PET-OMAD-S (machine-learned potential) predicts that SrSn3Te3Se (Amm2) has a lowest optical phonon at the zone centre (negative if imaginary) of -58.46 cm⁻¹. r2SCAN gives ordered ZrS1.75Te0.25 (R3m) (cell parameters taken from Sn4S7Te) a lowest optical phonon at the zone centre (negative if imaginary) of 57.17 cm⁻¹. PET-OMat-S (machine-learned potential) gives ZnCd2STe2 (C222) a lowest optical phonon at the zone centre (negative if imaginary) of 29.42 cm⁻¹. spline MEAM (force field) predicts that open-framework elemental silicon (Si24) (uniaxial strain ε = -0.8% along [010]) has a lowest optical phonon at the zone centre (negative if imaginary) of 67.58 cm⁻¹.